According to r2SCAN+rVV10, PbC2O4 [P-1] has a Pb 6s electron count per atom (filled states) of 1.9, a lead 6s band centre (filled states only, valence band top at zero) of -5.34 eV, a Pb 6p electron count per atom (filled states) of 0.9, a lead 6p band centre (filled states only, valence band top at zero) of -3.94 eV, a C 2p electron count per atom (filled states) of 1.9 and a carbon 2p band centre (filled states only, valence band top at zero) of -6.81 eV.
At the r2SCAN level, La8Rh5Au [I-4] shows a La 5d electron count per atom (filled states) of 2.1, a normalized first moment of the occupied La 5d projected density of states about E_F of -2.09 eV, a La 4f electron count per atom (filled states) of 0.2, a normalized first moment of the occupied La 4f projected density of states about E_F of -2.01 eV, a Rh 4d electron count per atom (filled states) of 8.4 and a normalized first moment of the occupied Rh 4d projected density of states about E_F of -2.45 eV.
At the r2SCAN level, Li2NpPuS4 [P2/m] shows a Np 6d electron count per atom (filled states) of 2.0, a Np 5f electron count per atom (filled states) of 4.2, a neptunium 5f band centre (filled states only, valence band top at zero) of -0.85 eV, a Pu 6d electron count per atom (filled states) of 2.1, a Pu 5f electron count per atom (filled states) of 5.3 and a plutonium 5f band centre (filled states only, valence band top at zero) of -1.14 eV.
At the r2SCAN level, GdRh3 [P63/mmc] shows a Gd 5d electron count per atom (filled states) of 2.0, a normalized first moment of the occupied Gd 5d projected density of states about E_F of -2.50 eV, a Gd 4f electron count per atom (filled states) of 7.1, a normalized first moment of the occupied Gd 4f projected density of states about E_F of -4.86 eV, a Rh 4d electron count per atom (filled states) of 8.2 and a normalized first moment of the occupied Rh 4d projected density of states about E_F of -2.57 eV.